First-principles data

Al2PAs [R3m], (11-20) surface, 6.0 Å film | LDA | ionization potential: 5.63 eV
diaspore (HAlO2), (010) facet, 5.7 Å slab | PBEsol | ionization potential: 7.22 eV
Cd2SeTe [P3m1], (11-20) facet, 6.7 Å slab | PBE0@PBE | ionization potential: 6.47 eV
SnPtSe4 [P2/m], 2D slab, 1 ML | LDA | ionization potential: 5.62 eV
argutite (GeO2), (110) facet, 6.3 Å slab | AM05 | ionization potential: 7.88 eV
CdSiCl6 [R3], sheet, 2 layers | HSE06 (remark: doubtful) | ionization potential: 8.49 eV
gamma-CuI [F-43m], (110) surface, 14.7 Å film | PBEsol | ionization potential: 4.67 eV [measured: CuI (F-43m): ionisation energy 6 eV (photoemission threshold)]
HT-clinoenstatite MgSiO3, (001) facet, 9.8 Å slab | HSE06@PBE | ionization potential: 7.51 eV
GeSiO4 [Pmn2_1], (100) facet, 8.3 Å slab | PBE+D3(BJ) | ionization potential: 6.66 eV
Pb2SeTe [R-3m], (11-20) surface, 4.4 Å film | PBE | ionization potential: 4.60 eV
CuPt-ordered In2AsSb, (11-20) facet, 8.9 Å slab | PBEsol | ionization potential: 4.75 eV
LaSi2TaO8 [I-4m2], (100) facet, 10.3 Å slab | PBE | ionization potential: 7.03 eV
Sr2ZrTiO6 [I4/m], (100) facet, 8.4 Å slab | PBE | ionization potential: 6.00 eV
TiSnS4 [Imma], (110) surface, 7.5 Å film | HSE03 | ionization potential: 6.48 eV
In3GaAs2Sb2 [Cm], (010) facet, 6.6 Å slab | HSE06 | ionization potential: 5.14 eV
Li2MnO2F [Cc], (010) facet, 13.1 Å slab | MS2 | ionization potential: 4.05 eV